Simulation summary

Mn (space group R3̄m) | HSE | average DOS within approximately ±0.2 eV of the Fermi level: 0.807 states/eV per atom | mean Fermi velocity ⟨vF⟩: 3.654 10⁵ m/s
CaPtPb₂O₆ (space group Cmmm), at a pressure of 7.5 GPa | DFT-LDA | average DOS within approximately ±0.2 eV of the Fermi level: 0.183 states/eV per atom
Ta₂MoCB₂ (space group Pm) | r2SCAN+D3(BJ) | average DOS within approximately ±0.2 eV of the Fermi level: 0.320 states/eV per atom
LaScC (space group Pmmn) | optB88-vdW | average DOS within approximately ±0.2 eV of the Fermi level: 1.042 states/eV per atom
Mn₂Ni₃Ag (space group P4/mmm) | vdW-DF-cx | average DOS within approximately ±0.2 eV of the Fermi level: 0.614 states/eV per atom | near-EF spin polarization: 9.55 % | maximum atom-resolved spin moment: 3.284 μ_B
V₅Pd (space group Cmmm) | r2SCAN+rVV10 | average DOS within approximately ±0.2 eV of the Fermi level: 0.855 states/eV per atom
Ru₄RhPt (space group P6̄m2) | rev-vdW-DF2 | average DOS within approximately ±0.2 eV of the Fermi level: 1.062 states/eV per atom
HfSe (space group F4̄3m) | MS-PBEl | average DOS within approximately ±0.2 eV of the Fermi level: 1.386 states/eV per atom | mean Fermi velocity ⟨vF⟩: 2.956 10⁵ m/s | relative energy E_rel (reference: P6̄m2 structure): 893.0 meV per atom
Nb2TiSiC4 (space group P3m1) | GGA-PBEsol | average DOS within approximately ±0.2 eV of the Fermi level: 0.420 states/eV per atom | arithmetic mean of the Voigt and Reuss shear moduli: 48.91 GPa | isotropic Young's modulus in the Voigt–Reuss–Hill (VRH) scheme: 135.1 GPa | C11: 287.5 GPa | C12: 139.6 GPa | C13: 173.7 GPa
MgYPt₂ (space group Fm3̄m) | HSE | average DOS within approximately ±0.2 eV of the Fermi level: 0.348 states/eV per atom | mean Fermi velocity ⟨vF⟩: 9.796 10⁵ m/s
Sr₄Ag (space group Pm3̄m) | WC (remark: doubtful) | average DOS within approximately ±0.2 eV of the Fermi level: 0.599 states/eV per atom
V₂Ir₃In (space group P4/mmm) | DFT-LDA | average DOS within approximately ±0.2 eV of the Fermi level: 0.972 states/eV per atom
LaNb₂Ru₃ (space group P4/mmm), (100)-plane biaxial strain: +2.4%, cell clamped out of plane | vdW-DF3-opt2 | average DOS within approximately ±0.2 eV of the Fermi level: 0.712 states/eV per atom
La₂AuAg₃ (space group Pmm2), at a pressure of 1 GPa | HSE | average DOS within approximately ±0.2 eV of the Fermi level: 0.634 states/eV per atom
Sr₂CuSn₃ (space group Cm) | rev-vdW-DF2 | average DOS within approximately ±0.2 eV of the Fermi level: 0.490 states/eV per atom
BaAg₅ (space group F4̄3m) | HISS | average DOS within approximately ±0.2 eV of the Fermi level: 0.600 states/eV per atom
MoCu₄ (space group R3̄m), in the MoPd₄ lattice | r²SCAN | average DOS within approximately ±0.2 eV of the Fermi level: 0.550 states/eV per atom
Cs₂AuCdI (space group P4/nmm), at a pressure of 8 GPa | r²SCAN | average DOS within approximately ±0.2 eV of the Fermi level: 0.125 states/eV per atom
TaWSe3S (space group Pm), -1.5% biaxial strain in the (001) plane | HISS+SOC | average DOS within approximately ±0.2 eV of the Fermi level: 0.346 states/eV per atom
NbTiC₂ (space group Pmmn), in the ZrTiC₂ lattice | SG4 | average DOS within approximately ±0.2 eV of the Fermi level: 0.340 states/eV per atom
ZrMo₃CN₃ (space group P3m1), in the TiMo₃CN₃ lattice | r2SCAN+SOC | average DOS within approximately ±0.2 eV of the Fermi level: 0.357 states/eV per atom
Sc₂ZrN₃ (space group Immm), uniaxially strained by -0.5% along [010] | HSE12s | average DOS within approximately ±0.2 eV of the Fermi level: 0.158 states/eV per atom | strain energy: 0.417 meV per atom | uniaxial tensile stress (negative in compression): -2.351 GPa
D022 ZrAl₃ (space group I4/mmm) | HISS | average DOS within approximately ±0.2 eV of the Fermi level: 0.260 states/eV per atom | mean Fermi velocity ⟨vF⟩: 7.967 10⁵ m/s
Au2CdPbS2Se2 (space group Fmm2), on the lattice of Ag2CdPbS2Se2 | PBEsol+D3 | average DOS within approximately ±0.2 eV of the Fermi level: 0.427 states/eV per atom
Hf₃NbN₄ (space group I4/mmm) | HSE | average DOS within approximately ±0.2 eV of the Fermi level: 0.326 states/eV per atom
InAu₂ZnGa (space group P3m1) | GGA-PBEsol | average DOS within approximately ±0.2 eV of the Fermi level: 0.339 states/eV per atom
Au₃InSb₂ (space group I4/mmm), strained +5.4% in shear between [100] and [001] | WC | average DOS within approximately ±0.2 eV of the Fermi level: 0.425 states/eV per atom
Ir₄Ni (space group R3̄m) | HSE | average DOS within approximately ±0.2 eV of the Fermi level: 0.729 states/eV per atom
Na₅Sn₂ (space group R3̄m) | optB86b-vdW | average DOS within approximately ±0.2 eV of the Fermi level: 0.261 states/eV per atom
Ba₂HfTiRh₂P₄ (space group C222) | mBEEF | average DOS within approximately ±0.2 eV of the Fermi level: 0.378 states/eV per atom
V₃Nb₃Ir₂ (space group R32) | HSEsol+SOC | average DOS within approximately ±0.2 eV of the Fermi level: 0.383 states/eV per atom
Ta3W4Ru (space group Pmm2) | WC | average DOS within approximately ±0.2 eV of the Fermi level: 0.743 states/eV per atom